Computed values

With r2SCAN, we obtain for tetragonal AlLaLiY (#99) a mean atomic volume of 26.7 Å³ per atom.
Calculations on orthorhombic PbSe3Ti (#38) with CAM-B3LYP yield a computed band gap Eg of 3.31 eV.
Calculations on monoclinic IKO2 (#15) with HSE06 yield a computed minimum direct energy gap of 2.623 eV and an optical transition energy (median) of 8.640 eV.
With HSEsol, we obtain for D019 InNi3 a density of states N(E) averaged over approximately EF ± 0.2 eV of 0.380 states/eV per atom, a spin polarization near the Fermi level of -29.32 % and a max. atomic spin moment ms of 0.628 Bohr magnetons.
With rev-vdW-DF2, we obtain for monoclinic ClPTa (#8) ((001)-plane biaxial strain: -2%) a density of states N(E) averaged over approximately EF ± 0.2 eV of 0.413 states/eV per atom, a strain-induced change in total energy of 6.277 meV/atom and a half-trace of the in-plane stress tensor (compression negative) of -2.296 GPa.
With LAK, we obtain for rhombohedral Mg3Se8V2 (#166) a CBM effective mass of 1.02 m_0.
Calculations on monoclinic Co2Ni5Pt4 (#8) with r2SCAN yield a density of states N(E) averaged over approximately EF ± 0.4 eV of 0.937 states/eV per atom, a spin polarization near the Fermi level of -66.32 % and a max. atomic spin moment ms of 2.119 Bohr magnetons.
With HSE06+D3, we obtain for orthorhombic C2Cl4N3P (#63) ((010) plane strained biaxially by +1.5%, remaining dimensions unchanged) an average nearest-neighbour interatomic distance of 1.553 Å, a shortest bond length from C to its first coordination sphere of 1.306 Å and a longest C bond length in the first coordination shell of 1.332 Å.
Calculations on monoclinic HfS3Se3Zr2 (#8) ((001)-plane biaxial strain: +1.6%) with r2SCAN+rVV10 yield a hole effective mass (harmonic mean over directions) of 0.725 m_0.
With HISS, we obtain for tetragonal Cu2O4Sc (#88) a mean atomic volume of 9.8 Å³ per atom.
Calculations on rhombohedral AgAl4Cu3O8 (#166) with HSE06+BSE yield a refractive index at 589 nm including excitonic effects of 2.440.
With r2SCAN, we obtain for orthorhombic Cd2O4SnZn (#44) a mean atomic volume of 16.5 Å³ per atom.